Calculated properties

[r2SCAN] La3Zn2Ga9 [No. 71]: shear modulus = 45 GPa, Young's modulus = 112 GPa
[HSE06] Zn2Mn2Nb2O9 [No. 165]: theoretical band gap = 3.3 eV
[r2SCAN] YPd2Ge [No. 62]: bulk modulus = 127 GPa
[r2SCAN] iron aluminate spinel, neutral V_O center, O-rich: formation energy = 6.4 eV
[r2SCAN] rhombohedral perovskite BiAlO3, neutral V_O center, O-rich: formation energy = 5.2 eV
[HSE06] ordered Al2CSe0.5S0.5 [No. 4]: theoretical band gap = 3.3 eV
[r2SCAN] GaTi3N2 [No. 194]: volume = 12 Å³/atom
[the study of adsorption in BEEF-vdW (on RPBE's structures)] Ti3Zn2N [No. 213], (111) face: spread of the adsorption energy of H over BEEF-vdW's ensemble = 0.09 eV